DFT results

Li2HfO3 (lithium metahafnate) in C2/m was studied in HSE06@PBE, where its calculated energy band gap equals 6.50 eV.
Within PBEsol, BeZn3S4 in P3m1 is found to have a crystallographic density Dx of 3.846 g/cm³, a mean NN distance of 2.236 angstrom, a unit-cell parameter a of 3.693 angstrom, a lattice parameter c of 12.19 angstrom and an average of the 4 shortest interatomic distances from the S site of 2.271 angstrom.
Within r2SCAN+rVV10, LaLuTa2S8 in Cm is found to have a conduction-band effective mass of 0.43 m0.
A sheet of Bi2Se3 was studied in PBE, where its conduction band minimum below the vacuum level equals 5.12 eV.
Within PBE, AgCrTe2 in R3m (+3% biaxial strain in the (0001) plane) is found to have a maximum local spin moment of 3.123 Bohr magnetons, an E(ε) − E(0) of 8.613 meV atom⁻¹ and a mean biaxial stress (tension positive) of 1.766 GPa.
Within r²SCAN, ordered Mg0.4Zn0.6O in R3m is found to have a calculated energy band gap of 1.77 eV. Experiment gives Mg0.4Zn0.6O (alloy, wurtzite, P63mc) an optical gap of 4.35 eV (film, 298 K, approximate, excitonic absorption edge, barrier layers, optical transmittance).
Within r²SCAN, alumotantite (aluminium tantalate) (remark: without LO-TO splitting) is found to have a highest phonon wavenumber at q = 0 (without LO–TO splitting) of 870 cm⁻¹.
Within PBE, MgCr2O4 (magnesium chromite) in Fd-3m (pressurized to 5 GPa) is found to have a modulus of rigidity (Hill average) of 72.05 GPa, a Young's modulus (Voigt–Reuss–Hill average) of 192.5 GPa, an elastic tensor component C11 of 257.4 GPa, an elastic tensor component C12 of 164.1 GPa, an elastic tensor component C44 of 96.41 GPa and a maximum local spin moment of 2.841 Bohr magnetons. In experiments on MgCr2O4 (Fd-3m) at ambient pressure, the ordered moment is 2.63 μB (for Cr, 4.2 K).
Within r2SCAN+SOC, Mg3Sb2 (trimagnesium diantimonide) in P-3m1 (+1.6% strain along [0001], no Poisson relaxation) is found to have a calculated min. direct gap of 1.706 eV.
Co3InO6 in R3 was studied in PET-OMat-S (machine-learned potential) (remark: without LO-TO splitting), where its highest phonon wavenumber at q = 0 (without LO–TO splitting) equals 643 cm⁻¹.
ordered W0.5Mo0.5S2 in P-6m2 was studied in PET-OMat-S+D3(BJ) (machine-learned potential), where its average volume per atom equals 17.6 Å³ per atom.
Within PBEsol, AuCu3Sn4 in C2/m (-2.25% biaxial strain in the (001) plane) is found to have a unit-cell parameter a of 12.21 angstrom, a lattice parameter b of 4.099 angstrom, a lattice parameter c of 7.284 angstrom, a crystallographic density Dx of 9.500 g/cm³, a mean NN distance of 2.561 angstrom and a min. Sn–1NN distance of 2.610 angstrom.
Within LDA, Ru3Co5 in Pmm2 (+1.5% (010) biaxial strain) is found to have a longest Co bond length in the first coordination shell of 2.627 angstrom and a strain perpendicular to the (010) plane of -0.888 %.
CsH2SbO4 in P21 (-2.25% biaxial strain in the (001) plane) was studied in revPBE (remark: doubtful), where its hole effective mass mh* harmonically averaged over directions equals 7.944 m0.
Within LDA, PbMgF4 in Pmn2_1 is found to have a calculated min. direct gap of 4.489 eV.
Within PBE+D3(BJ), Na2TlIn in F-43m is found to have a mean density of states in a window of roughly ±0.2 eV centred on EF of 0.257 states/eV per atom and a Fermi velocity averaged over the Fermi surface of 7.620 10⁵ m/s.